First-principles data

At the HISS level, a regular Si-Ge bond near the interface of SiO2 on Ge(001) (0.2 Å into the amorphous SiO2 from interface 2, total charge +1, reaction: Si-H-Ge → Si-Ge + H on a nearby anion) (remark: one path at one site in one model; an end point may not be fully relaxed; the path dips below its end; the products have a lower arrangement; not checked against measurements) shows a reaction energy of 0.34 eV. According to HSE06, a near-interface Ga dangling bond with three N back-bonds at SiO2 on both polar faces of GaN (0.7 Å into the GaN from interface 1, the Ga face, (0001), of GaN against SiO2, total charge 0, reaction: among the atoms of Ga-H + HF, a step that breaks Ga-O and F-H and forms Ga-F and H-H) (remark: one path at one site in one model; the H2 is bound to the site; an end point may not be fully relaxed; the path dips below its end; not checked against measurements) has a reaction energy of -0.57 eV.